ordered In0.25Al0.75As (P-43m, #215), Ir replacing In, alloy with an ordered atomic arrangement by DD-RSH-CAM (remark: spin-orbit coupling matters here, and is left out; less sure for a partly filled d or f shell; a charge may not be stable) => (2+/+) CTL above the VBM 0.24 eV, (2+/+) CTL below the CBM 2.02 eV, (-/2-) CTL above the VBM 2.22 eV, (-/2-) CTL below the CBM 0.03 eV
hexagonal La2O3(0001) hydroxylated to 10.0 OH/nm², reaction O-H* + ZrCl4 → O-ZrCl3* + HCl (first ligand exchange), 1.20 nm² slab cell by transition-state theory on HSE06-D3(BJ)//r²SCAN+rVV10 (remark: r2SCAN+rVV10 missed its lab check on barriers; a higher saddle may lie on the way; the products lie above the transition state) => log10 of the rate coefficient in s⁻¹ for the barrier crossing out of an intermediate at 100 °C 1.0, log10 of the rate coefficient in s⁻¹ for the barrier crossing out of an intermediate at 200 °C 3.7, log10 of the rate coefficient in s⁻¹ for the barrier crossing out of an intermediate at 300 °C 5.4, log10 of the rate coefficient in s⁻¹ for the barrier crossing out of an intermediate at 400 °C 6.6
the gas-phase ligand exchange ReCl5 + SiH2Cl2 → ReHCl4 + SiHCl3 by ωB97M-V//ωB97X-D3(BJ) (remark: not checked against measurements; strong spin-orbit coupling is left out) => reaction enthalpy ΔHr (298 K) -40.2 kJ mol⁻¹, reaction Gibbs energy ΔrG at 100 °C and 1 bar -45.3 kJ mol⁻¹, reaction Gibbs energy ΔrG at 200 °C and 1 bar -46.6 kJ mol⁻¹, reaction Gibbs energy ΔrG at 300 °C and 1 bar -47.9 kJ mol⁻¹, reaction Gibbs energy ΔrG at 400 °C and 1 bar -49.2 kJ mol⁻¹
clean Ru(0001), ordered monolayer of the phosphonic acid C18H39O3P (R-PO(OH)2 → RPO3* + H2, R = octadecyl), Γ = 3.97 molecules nm⁻², 1/cell by BEEF-vdW on rev-vdW-DF2 geometries (remark: not checked against measurements) => reaction energy per molecule relative to the uncoated surface and gas-phase molecules (negative = favorable) -2.60 eV, bare-substrate work function 5.23 eV
amorphous oxide of In and Zn in the atomic ratio 1:5, O atom (bonded to 4 Zn; 3.73 Å from the defect) at interstitial H (charge -1; as H on metal; nearest metals In at 1.8 Å, Zn at 2.7 Å, In at 2.8 Å, Zn at 2.9 Å and Zn at 2.9 Å) by r2SCAN meta-GGA (remark: such values missed their lab check; a learned potential made the glass; usually not the lowest form at this charge; includes a lasting rearrangement of the glass) => C_Q (e²qQ/h) of ¹⁷O 2.17 MHz, electric-field-gradient (EFG) asymmetry η 0.71
monoclinic hafnium(IV) oxide (P21/c, #14), Pd replacing Hf, charge -3, spin 1/2, about C1 symmetry, nucleus: Pd with 4 O at 2.09 to 2.26 Å, part of the defect and with the most spin by PBEsol on HSE06 geometries => Voronoi spin population of the atom 0.674 electrons
clean GaAs(111)A-2×2, reaction Sb(CH3)3(g) → Sb(CH3)2* + CH3* (dissociative adsorption; Sb(CH3)2 goes to the Ga atom and CH3 to the As atom) at two bonded surface atoms (bare Ga and bare As), 1.66 nm² cell by r²SCAN+rVV10 => change in zero-point energy on adsorption, before reaction 0.04 eV, ZPE correction to the reaction energy, separated reactants → product 0.06 eV
amorphous 4:1:1 indium-gallium-zinc oxide, O atom (bonded to 3 In and 1 Ga at 1.90 to 2.26 Å), pristine, quenched model 5 by r²SCAN with semicore states (remark: such values missed their lab check; a learned potential made the glass) => C_Q (e²qQ/h) of ¹⁷O -2.71 MHz
alpha-Ga2O3 (R-3c), Co on Ga's site, with the pure elements as reservoirs by r²SCAN with HSE06 band edges (remark: not checked against measurements) => formation energy ΔEf with the Fermi level at the center of the bandgap 2.18 eV, thermodynamically stable charge state at EF = E_VBM + Eg/2 0.00 e
the reaction NiCl2* + H* → NiCl* + HCl* on Ni/Si-terminated NiSi(111) precovered with 2.6 H per nm², 1.16 nm² cell by rev-vdW-DF2 (remark: this method missed its lab check on clean surfaces' barriers; the layer rearranges into a higher form than its reference, and a lower one may exist; it may split as it lands; the barrier may be too low, as DFT didn't follow the whole path) => activation energy Ea (reference: reactants adsorbed separately) 1.18 eV
amorphous 3:2:1 indium-gallium-zinc oxide, In atom (bonded to 5 O; to 6 O without the defect; 2.50 Å from the defect) at an O vacancy (charge 0; the missing O was bonded to 3 In; nearest metals In at 1.9 Å, In at 1.9 Å, In at 2.5 Å, In at 3.0 Å and Ga at 3.4 Å) by r2SCAN meta-GGA (remark: such values missed their lab check, which had only other elements; a learned potential made the glass) => C_Q(¹¹⁵In) 190 MHz, electric-field-gradient (EFG) asymmetry η 0.55
amorphous Ga-Zn oxide (Ga:Zn = 1:5), O atom (bonded to 3 Zn at 1.90 to 1.94 Å), defect-free, quenched sample 7 by LAK on r²SCAN geometries (remark: such values missed their lab check; a learned potential made the glass) => C_Q (e²qQ/h) of ¹⁷O 2.03 MHz
clean (001) facet of m-WO3, etch step NF3(g) → F (on 1 W) + NF2 (on 1 O) (NF3 breaking its N-F bond), lateral cell area of 1.08 nm² by ωB97M-V//r²SCAN+rVV10 (remark: not checked against measurements) => ΔE‡ relative to the adsorbed state 1.35 eV, transition-state energy vs. reactants at infinite separation 0.88 eV, Eb,rev 1.43 eV, effective barrier, defined as the largest rise from any state to a later state 1.35 eV
P21/c Hf0.25Zr0.75O2 with 3.12% of the cations replaced by Ca, charge-balanced by O vacancies at 1.56% site concentration, relaxed lattice parameters and positions (zero stress), one Zr24Hf7CaO63 SQS, no configurational averaging by HSE06 on r²SCAN+rVV10 geometries (remark: not checked against measurements) => shift of the highest occupied level from its position in the polar Pca2_1 phase, using anion alignment 0.01 eV, E_CBM − E_CBM(polar Pca21 phase), aligned at the anions 0.16 eV
oxygen vacancy with an added hydrogen atom near the interface of amorphous Al2O3 deposited on β-Ga2O3(-201), 6.0 Å into β-Ga2O3 from interface 1 by HSE06 hybrid DFT (remark: one site in one model; not checked against measurements) => energy gain on capture of a free H atom (positive if bound) without change of the charge state +1 3.49 eV, binding energy (positive if bound) relative to a free H atom (Fermi level at the CBM of β-Ga2O3) 2.14 eV
(0001) surface of β-Si3N4 with NH2 and NH coverages of 6.0 and 6.0 nm⁻², C atom (in C4H12N2Si; bonded to 3 H and N; one of 3 alike) of the adsorbed product of the step N-SiH(NMe2)2* + H → N-SiH(NMe2)(NMeCH2)* + H2 (earlier: SiH(NMe2)3 binds at N-H and loses NMe2 as HNMe2), surface concentration Γ = 0.67 nm⁻² by r²SCAN ΔSCF on r²SCAN+rVV10 geometries (remark: its lab check passed, but had no case like this; the product may have lower forms) => C 1s core-level binding energy (CLBE, from the surface's pre-adsorption vacuum level, aligned to one measured peak) 290.12 eV